Calculated properties

Compound  Space group  System  Theory  Remark  Result
TaTiN2  P-62m, no. 189  -  PET-OMAD-S (machine-learned potential)  -  bulk modulus B_0 281 GPa
La3YNi4  Cm  -  GGA-PBEsol  -  electronic DOS in a window of about ±0.4 eV centered on the Fermi energy 0.809 states/eV per atom; G_H 18.98 GPa; Young's modulus (Voigt–Reuss–Hill average) 52.05 GPa; maximum phonon frequency at Γ (simulation cell) 155.8 cm-1; formation energy referenced to the Cmcm phases of LaNi and YNi 5.010 meV per atom; polycrystalline Poisson's ratio ν (Hill average) 0.372
Rb2K2SeS  Pmn21, no. 31  -1% biaxial strain parallel to (010)  TASK  -  calculated band-gap energy 4.94 eV
Ba2ScO3Cl  P4/nmm, no. 129  -  GGA-PBEsol  -  bulk modulus B_0 73 GPa
Ba2ZnGe  Fm-3m, no. 225  -  LDA  -  electronic DOS in a window of about ±0.2 eV centered on the Fermi energy 0.153 states/eV per atom; ⟨v_F⟩ 4.097 10⁵ m/s
WO2  R3m, no. 160  -  r2SCAN+D3(BJ)  -  maximum phonon frequency at Γ (simulation cell) 739.1 cm-1
BiInSe3  P21/m, no. 11  -  GGA-PBEsol  -  mean atomic volume 27.8 Å³/atom
TiSnS4  P3m1, no. 156  -1% biaxial strain parallel to (0001)  rVV10  -  mean atomic volume 21.6 Å³/atom
Y2Cu2Te  P-6m2, no. 187  -  r2SCAN+rVV10  -  electronic DOS in a window of about ±0.2 eV centered on the Fermi energy 0.589 states/eV per atom
LiTaIrAl  F-43m, no. 216  under 12 GPa pressure  HSE  -  calculated band-gap energy 1.00 eV
Hf2CrN  R-3m, no. 166  -  optB86b-vdW+SOC  -  electronic DOS in a window of about ±0.2 eV centered on the Fermi energy 1.013 states/eV per atom; maximum local spin moment 2.583 μB; maximum absolute local orbital moment 0.045 μB
Cu2MnZrTe4  Fmm2, no. 42  -  r²SCAN  -  CBM effective mass 0.49 m_e
LaScIn  P4/nmm  -  GGA-PBEsol  -  bulk modulus B_0 52 GPa
InGa2B2P5  R3m, no. 160  -  WC  doubtful: it includes the strain energy of another functional's geometry  formation energy from the elements -0.06 eV atom⁻¹
W2InGaO8  Imm2, no. 44  under 4.5 GPa pressure  GGA-PBEsol  -  mean atomic volume 11.1 Å³/atom
AgP2  P21/c, no. 14  -  AM05  -  calculated band-gap energy 0.59 eV
KNi2Se2  I4/mmm, no. 139  under 8 GPa pressure  GGA-PBEsol  -  electronic DOS in a window of about ±0.2 eV centered on the Fermi energy 0.945 states/eV per atom; ħω_p (directional average) 3.583 eV; intraband plasma energy for polarisation parallel to the basal plane 3.915 eV; c-axis unscreened plasma energy 2.804 eV; ρ × λ (directional average) 12.35 10⁻¹⁶ Ω m²; basal-plane resistivity scaling figure of merit (ρ_0λ) 9.842 10⁻¹⁶ Ω m²
InGaAsSb  Cc, no. 9  -  r²SCAN  -  calculated lowest direct bandgap 0.203 eV
Fe2PtPd  P4/mmm, no. 123  -  LDA  -  mean atomic volume 12.9 Å³/atom
MgCdS2  R3m  -  r2SCAN+rVV10  -  mean atomic volume 23.7 Å³/atom
CaRh2GaSi  I4mm, no. 107  under 10 GPa pressure  HISS+SOC  -  mean atomic volume 16.0 Å³/atom
SrYNO  P4/mmm, no. 123  -  BLYP  -  CBM effective mass 0.27 m_e
Sc3InAl2N6  P3m1, no. 156  -  HSE  -  calculated band-gap energy 1.61 eV
MgLa3Y2  P4/mmm, no. 123  under uniaxial strain of +1.5% in the [110] direction  MACE-MPA-0 (machine-learned potential)  -  mean atomic volume 34.0 Å³/atom